tetragonal WB / r²SCAN / enthalpy of formation: -0.37 eV per atom; vs observed: formation enthalpy -71.1 kJ/mol (tetragonal, 298 K)
Au2 Eu3 in No. 148 / r²SCAN / enthalpy of formation: -0.75 eV per atom